ordered Sc<sub>0.5</sub>In<sub>0.5</sub>N in C2/m, no. 12, shear strain of +2.25% between the [001] and [010] directions by HSEsol => theoretical min. direct gap 2.527 eV
ScInTe<sub>3</sub> in P3m1, no. 156 by r²SCAN+D3(BJ) => theoretical min. direct gap 0.826 eV